{"compound": "AlBN2", "space_group": "P3m1", "system": "neutral H interstitial defect, 36-atom cell", "method": "GGA-PBEsol", "largest displacement magnitude among host-lattice atoms [Å]": 1.379}
{"compound": "magnesium gallate (MgGa2O4)", "space_group": "R3m", "system": "neutral Li interstitial defect, 28-atom cell", "method": "GGA-PBEsol", "largest displacement magnitude among host-lattice atoms [Å]": 0.341}
{"compound": "AgP2", "space_group": "P21/c", "system": "neutral P interstitial, 24-atom cell", "method": "GGA-PBE", "largest displacement magnitude among host-lattice atoms [Å]": 1.522}
{"compound": "Mg2GaAl3O8", "space_group": "C2/m", "system": "neutral H interstitial, 28-atom cell", "method": "GGA-PBE", "largest displacement magnitude among host-lattice atoms [Å]": 0.360}
{"compound": "ordered Zr0.5Ti0.5S2", "space_group": "P-3m1", "system": "neutral S interstitial, 24-atom cell", "method": "r²SCAN+D3(BJ)", "largest displacement magnitude among host-lattice atoms [Å]": 0.271}
{"compound": "NbWTe4", "space_group": "P-6m2", "system": "neutral Cu interstitial defect, 24-atom cell", "method": "rev-vdW-DF2", "largest displacement magnitude among host-lattice atoms [Å]": 0.158}
{"compound": "BC2As", "space_group": "Pmm2", "system": "neutral H interstitial defect, under +1% of biaxial strain in the (100) plane, 32-atom cell", "method": "GGA-PBEsol", "largest displacement magnitude among host-lattice atoms [Å]": 0.558}
{"compound": "SnPbSi4Ge6", "space_group": "Pm", "system": "neutral Pb interstitial, 24-atom cell", "method": "GGA-PBE", "largest displacement magnitude among host-lattice atoms [Å]": 2.258}
{"compound": "GaAl5PAs5", "space_group": "Pm", "system": "neutral F interstitial, 24-atom cell", "method": "GGA-PBE", "largest displacement magnitude among host-lattice atoms [Å]": 0.325}
{"compound": "t-hafnia", "system": "neutral O vacancy, under +2.25% of biaxial strain in the (001) plane, 24-atom cell", "method": "LDA", "largest displacement magnitude among host-lattice atoms [Å]": 0.084}
{"compound": "Si3Ge2Sn", "space_group": "P3m1", "system": "neutral H interstitial defect, 24-atom cell", "method": "GGA-PBEsol", "largest displacement magnitude among host-lattice atoms [Å]": 0.464}
{"compound": "cubic indium nitride", "system": "neutral In interstitial, 32-atom cell", "method": "GGA-PBEsol", "largest displacement magnitude among host-lattice atoms [Å]": 0.670}
{"compound": "LaAgF4", "space_group": "R-3m", "system": "neutral F interstitial, 24-atom cell", "method": "GGA-PBEsol", "largest displacement magnitude among host-lattice atoms [Å]": 1.454}
{"compound": "hexagonal zinc telluride", "space_group": "P63mc", "system": "neutral Te interstitial, 36-atom cell", "method": "GGA-PBEsol", "largest displacement magnitude among host-lattice atoms [Å]": 1.486}
{"compound": "alpha-tungsten(VI) oxide", "space_group": "P4/nmm", "system": "neutral O interstitial, 32-atom cell", "method": "GGA-PBEsol", "largest displacement magnitude among host-lattice atoms [Å]": 0.038}
{"compound": "Mg3P2", "space_group": "P-3m1", "system": "neutral O interstitial, 30-atom cell", "method": "r²SCAN", "largest displacement magnitude among host-lattice atoms [Å]": 0.579}